Calculated properties

When the Al(CH3)Cl2* fragmentation step giving AlCl2* + CH3* on an Rh(100) slab is calculated with r2SCAN+rVV10//rev-vdW-DF2 (remark: the same calculation in rev-vdW-DF2 missed its lab check; the saddle is mainly another motion than the bond's breaking), the activation barrier relative to the adsorbed reactant is 0.01 eV and the energy of the activated complex relative to the reactant in the gas phase is -2.73 eV.
When Al(CH2CHCH2)(CH3)* dissociation to Al(CH3)* + CH2CHCH2* on NiAl(100)-Al is calculated with optB88-vdW//rev-vdW-DF2 (remark: the same calculation in rev-vdW-DF2 missed its lab check), the activation barrier relative to the adsorbed reactant is 0.10 eV.
We ran r2SCAN+rVV10//rev-vdW-DF2 on the reaction Ru(dmbd)(CO)3* → Ru(CO)3* + dmbd* on Al/Ru-terminated RuAl(110) (dmbd: 2,3-dimethylbutadiene) (remark: the same calculation in rev-vdW-DF2 missed its lab check; only an estimate, as no saddle converged; the slab's lower magnetic state isn't used) and found that its activation barrier relative to the adsorbed reactant is 1.41 eV and its energy of the activated complex relative to the reactant in the gas phase is -2.18 eV.
We ran r2SCAN+rVV10//rev-vdW-DF2 on O abstraction from HCOOH* forming CHOH* and O* on Ru(0001) functionalized with 2.5 acac per nm² (1.59 nm² cell, acac: acetylacetonate) (remark: the same calculation in rev-vdW-DF2 missed its lab check on clean surfaces' barriers) and found that its activation barrier relative to the adsorbed reactant is 0.91 eV and its activation energy of the reverse reaction from the separately adsorbed products is 1.70 eV.
When H2* dissociation to 2 H* on CH2CHCH2/Ir(211) at a coverage of 1.8 CH2CHCH2/nm² (surface cell area 1.09 nm²) is calculated with rev-vdW-DF2 (remark: this method missed its lab check on clean surfaces' barriers; it may split as it lands; the saddle is mainly another motion than the bond's breaking), the activation barrier relative to the adsorbed reactant is 0.21 eV.
When the reaction H2* → 2 H* on Mo(110) precovered with 12.5 NH per nm² (1.12 nm² cell) is calculated with RPBE//rev-vdW-DF2, the activation barrier relative to the adsorbed reactant is 0.24 eV, the activation energy of the reverse reaction from the separately adsorbed products is 0.68 eV and the energy of the activated complex relative to the reactant in the gas phase is 0.25 eV.
When the surface step SiH3CH3* → CH3* + SiH3* on Si-terminated C54-TiSi2(111) with a preadsorbed N(CH3)2 coverage of 3.7 nm⁻² (surface cell area 1.36 nm²) is calculated with optB88-vdW//rev-vdW-DF2 (remark: the same calculation in rev-vdW-DF2 missed its lab check on clean surfaces' barriers; the layer rearranges into a higher form than its reference, and a lower one may exist), the activation barrier relative to the adsorbed reactant is 2.03 eV, the activation energy of the reverse reaction from the separately adsorbed products is 1.55 eV and the energy of the activated complex relative to the reactant in the gas phase is 1.63 eV.
When CH3CCHC(CH2)O(ads) → CH2CCHC(CH2)O(ads) + H(ads) on Al/Cu-terminated η2-CuAl(001) in the b < c < a axis setting is calculated with optB88-vdW//rev-vdW-DF2 (remark: the same calculation in rev-vdW-DF2 missed its lab check), the activation barrier relative to the adsorbed reactant is 1.50 eV.